Simulation summary

PBEsol gives the band of the antisymmetric deformation of CH3 bonded to Si (6 modes per cell) at the reacting site after the step O-H* + SiMe3(NMe2) → O-SiMe3* + HNMe2 on β-Si3N4(0001) with 6.0 OH and 6.0 NH per nm² (1.5 nm² cell) (remark: not checked against measurements; the product may have lower forms; rough, from few k-points) an infrared band strength per cell, summed over the two in-plane axes of 12 km/mol.

PBEsol ΔSCF on r2SCAN+rVV10 geometries predicts that a W atom (in Cl2H2O2W; bonded to 2 O and 2 Cl, and to 2 O of the surface) of the adsorbed product of the step O-WCl3(OH)* + H2O → O-WCl2(OH)2* + HCl (earlier: WCl5 binds at O-H and loses Cl as HCl, then H2O replaces the grafted group's Cl with OH, releasing HCl) on (101) face of alpha-cristobalite SiO2 carrying 4.9 hydroxyls per square nanometre as single silanols (θ = 0.61 nm⁻²) (remark: its lab check passed, but had no case like this; its calibration, in a metal, may not carry over; the product may have lower forms; about the mean of a spin-split line; less sure for a transition metal in a compound) has a BE(W 4f7/2) relative to E_vac of the surface prior to adsorption (single-line experimental calibration) of 40.58 eV.